DFT results

formula & space group & case & method & remark & result \\
\hline
fluorinated m-HfO$_{2}$($\bar{1}$11) holding 18.3 F/nm², after 4.6/nm² exchanges of O for 2 F & - & one impact of a neutral 50 eV Ar atom, perpendicular incidence, aimed 0.1 Å off the highest Hf atom, path 1.35 Å from F (1.2 Å above the top) and 1.67 Å from F (1.0 Å above the top), substrate at 0 K, depths from the host's highest atom, positive downward, negative above & r2SCAN molecular dynamics & one trajectory, not a mean & rise in potential energy 0.8 fs into the simulation -0.03 eV; rise in potential energy 5 fs into the simulation 0.03 eV; rise in potential energy 9.2 fs into the simulation 0.71 eV; rise in potential energy 13.5 fs into the simulation 4.50 eV; rise in potential energy 18.1 fs into the simulation 13.86 eV; rise in potential energy 23.7 fs into the simulation 34.00 eV \\
a-Al$_{2}$O$_{3}$/a-InGaZnO$_{4}$ stack & - & Ga atom (bonded to 4 O at 1.77 to 1.94 Å; 2.7 Å from the defect's centre; 0.5 Å into the amorphous InGaZnO4 from the interface) at an O vacancy (charge +2; 0.2 Å into the amorphous InGaZnO4 from the interface) in a stack & HSE06 ΔSCF & atoms' shifts narrowly missed their lab check; one small model of the interface; includes a wider rearrangement of the stack; not converged with the cell's size & Ga 2p core-electron binding energy shift (ΔCEBE), zeroed at the interior average of the amorphous InGaZnO$_{4}$ film without the defect 0.75 eV \\
alpha-gallium oxide & - & magnesium-on-gallium substitution, q = +1, w/o free-carrier scattering, directional avg. & HSE06 (partly with r2SCAN force constants) + T-matrix and Boltzmann transport & the same calculation in r2SCAN missed its lab check on dopants that give free carriers; the defect's scattering is probably a little low & lattice thermal conductivity κ$_{L}$ (300 K, 1e17 defects/cm³) 14.7 W m⁻¹ K⁻¹; phononic thermal conductivity at 300 K with 1 × 10¹⁸ defects per cubic centimeter 14.7 W m⁻¹ K⁻¹; lattice thermal conductivity at 300 K for a defect concentration of 1 × 10¹⁹ cm⁻³ 14.4 W m⁻¹ K⁻¹; κ$_{L}$ at 300 K with 1 × 10²⁰ defects/cm³ 12.6 W m⁻¹ K⁻¹; phonon thermal conductivity at 300 K and a defect density of 1 × 10²¹ cm⁻³ 7.31 W m⁻¹ K⁻¹ \\
amorphous In-Ga oxide (In:Ga = 2:1) & - & Ga atom (neighbours O at 1.87, 1.90, 1.93 and 2.06 Å; H at 1.75 Å; nearest metal In at 3.17 Å; 1.75 Å from the defect) at an O vacancy holding two H (charge +2; as one H on metal and a hydroxyl; the missing O was bonded to 1 In and 2 Ga; nearest metals Ga at 1.8 Å, Ga at 2.0 Å, In at 2.6 Å, In at 3.3 Å and In at 3.3 Å) & DFT-r2SCAN & not checked against measurements; a learned potential made the glass; includes a lasting rearrangement of the glass; without the cell's charged background, about 0.2 eV higher per unit of positive charge; with the core hole its sign may differ & ΔE$_{B}$(Ga 1s, initial state) with respect to the pristine-film Ga average 0.18 eV; initial-state Ga 1s core-level binding energy shift relative to the same atom in the defect-free structure 0.52 eV \\
amorphous mixed oxide of indium, gallium and zinc in the atomic proportions 3:2:1 & - & Zn atom (bonded to 5 O; 3.63 Å from the defect) at interstitial H (charge -1; as a hydroxyl; nearest metals Ga at 2.5 Å, Ga at 2.6 Å, Ga at 2.6 Å, In at 2.8 Å and In at 2.8 Å) & LAK on r2SCAN geometries & such values missed their lab check; a learned potential made the glass; it may ionize in a larger cell; metals trap two of the electrons, and in HSE06 such forms are almost never as stable as charge +1; includes a lasting rearrangement of the glass & electric quadrupole interaction constant C_Q(⁶⁷Zn) -11.8 MHz \\
α-alumina & R$\bar{3}$c & calcium-on-aluminum substitution paired with a carbon-on-oxygen substitution, charge 0, spin 1/2, about C1 symmetry, nucleus: O with 3 Al at 1.82 to 2.07 Å, 2.38 Å from the atom with the most spin & r2SCAN on HSE06 geometries & this charge is never the stable one; in a test radical the isotropic part was over 25% off the all-electron value & isotropic hyperfine parameter a for ¹⁷O -82.9 MHz; anisotropic ¹⁷O hyperfine coupling constant b (A∥ = a + 2b) -19.7 MHz \\
H-terminated Ge(100)-(2×1) (one H per dimer atom) & - & O atom (in HO3Ru; bonded to H and Ru, and to Ge of the surface) of reacted RuO4 (split into GeHO3Ru (with GeH from the slab, on Ge) and O (on Ge)), 0.78 nm⁻² coverage & HSE06 ΔSCF on r2SCAN+rVV10 geometries & its lab check passed, but had no case like this; other products may be lower; less sure, as electrons probably drifted into a level that the hole pulls down & O 1s BE (vs. E$_{vac}$ of the adsorbate-free surface, one-point calibration to experiment) 535.95 eV \\
C (carbon) & Fd$\bar{3}$m & hydrogen interstitial defect paired with a sulfur substitutional, charge 0, spin 1/2, about Cs symmetry, nucleus: C with 4 C at 1.53 to 1.56 Å, 3.06 Å from the atom with the most spin, mean of 2 alike & PBEsol on HSE06 geometries & - & ¹³C Fermi contact term a 42.9 MHz; anisotropic ¹³C HFC A$_{aniso}$ (A∥ = A$_{iso}$ + 2A_aniso) 0.72 MHz; ∫(ρ↑ − ρ↓) dV over the atom's Voronoi cell 0.010 electrons \\
MgF2(110) & - & ligand transfer F* + AlCl2(CH3) → Cl* + AlFCl(CH3), which hands Cl to a top Mg atom (originally bonded to 5 F), 1.58 nm² cell & r2SCAN+rVV10 & this method missed its lab check on barriers; no saddle was found; the ligand ends on another atom & activation energy from the adsorbed state 2.45 eV \\
amorphous AlOF & - & ligand transfer F* + HBr → Br* + HF, which hands Br to a top Al atom (originally bonded to 4 F and 2 O), 1.39 nm² cell & rev-vdW-DF2//r2SCAN+rVV10 & r2SCAN+rVV10 missed its lab check on barriers; a higher saddle may lie on the way; one site of one small amorphous model; the barrier may be largely the molecule's release from another site; the starting site has a lower form & activation energy from the adsorbed state 0.73 eV; transition state energy with respect to the separated reactants 0.27 eV; backward barrier from the adsorbed product state 0.01 eV; overall energy barrier, desorption included (largest energy rise from any state to any later state) 0.81 eV \\
OsAl & Pm-3m & dissolved Fe, rich limits set by the pure elements or spontaneous vacancies, ignoring other compounds & RPBE on r2SCAN geometries & the same calculation in r2SCAN missed its lab check; this route is in doubt & activation energy for Os-vacancy-mediated diffusion at equilibrium under Os-rich conditions, referenced to the most stable site 3.95 eV; activation energy for Os-vacancy-mediated diffusion at equilibrium under Al-rich conditions, referenced to the most stable site 3.11 eV \\
ceria (CeO2) & Fm-3m & Li on Ce's site & r2SCAN with HSE06 band edges & - & ZPL (e⁻ capture at q = 0) 2.09 eV; reorganisation energy λ for electron capture by a centre of charge 0 0.92 eV; average phonon energy for electron capture in charge state 0 63 meV; Huang–Rhys factor S (lower bound, electron capture, q = 0) 14.6; classical barrier for nonradiative electron capture in the 0 charge state 0.37 eV; emission linewidth at 300 K for electron capture by the 0 charge state 0.62 eV \\